PET-OMat-S (machine-learned potential) predicts that Ru<sub>2</sub>VO<sub>6</sub> in P4<sub>2</sub>/mnm (using the Ta<sub>2</sub>VO<sub>6</sub> cell parameters) has a bulk modulus of 98 GPa.
PBEsol gives Ca<sub>2</sub>Ni<sub>3</sub>CuGaSi in P3m1 a bulk modulus of 77 GPa.